crystal; symmetry; case; functional; remark; ionization potential (IP) [eV]; observed
MoTe2; P63mc, #186; 2D sheet, 2-layer; LDA; -; 5.16; MoTe2 (P63/mmc): ionisation energy = 4.9 eV ((0001) face, photoemission)
GaAuBrI3; P1, #1; 2D sheet, 2-layer; TASK; doubtful; 6.61; -
ZrIn2Se3; P21/m, #11; 2D sheet, 1 monolayer; LDA; -; 4.38; -
PtAcI; -; 2D sheet; HSE06; -; 5.05; -